We ran BEEF-vdW on HfSnTe4 (space group P-3m1) (at 8 GPa) and found that its average volume per atom is 27.3 Å^3/atom.
When CrZn (space group P4/nmm, No. 129) is calculated with SCAN+rVV10, the average volume per atom is 12.4 Å^3/atom.